First-principles data

Formula  Symmetry  System  Functional  Remark  Density of electronic states g(E) within roughly 0.4 eV on either side of the Fermi level [states/eV per atom]
Mo1 N4 Ta2 W1  P-6m2  lead substituting for tungsten, substitution level 1/4  PBEsol  -  0.396
WC-type niobium mononitride  P-6m2  ε<sub>biaxial</sub> = +0.75%, strain plane (0001)  WC  -  0.139
Cr1 Mo1 N2  P6<sub>3</sub>/mmc  -  revPBE  -  0.610
As1 Nb1 P1 Ta1  Imm2  neutral phosphorus vacancy, 36-site supercell  PBE  -  0.334
YCo2B2  I4/mmm  Mn substituting for Co, 1 in 10  PBEsol  -  0.444
C1 P1 Zr3  R3c  -  PBEsol  -  0.612
Pt1 Se3 Te1 Zr1  P3m1  neutral platinum vacancy, 24-site supercell  optB88-vdW  -  0.307
HfTiSe2Te2  P3m1  -  r2SCAN+D3(BJ)  doubtful  0.236
Ga1 In1 Sb2  Cm  +2% biaxial strain in the (11-20) plane ({110} of the parent cubic lattice)  PBEsol  -  0.062
Al5 Cu1 Mo1 W1  Cmmm  neutral nitrogen interstitial, biaxially strained by +1.5% in the (110) plane (ordered-cell indices), supercell of 32 atoms  PBE  -  0.222
Sc4PdPtCd2Zn4  Cm  -  PBE+rVV10L  doubtful: the average over energy may be far from the value at the Fermi level itself, and can even change the other way  0.776
Ga2AsSb  P3m1  S substituting for As, 25% S  PBEsol  -  0.203